Simulation summary

[r²SCAN] tetragonal Ir3HfSc2 (P4/mmm): DOS within ~0.2 eV of EF = 0.318 states/eV per atom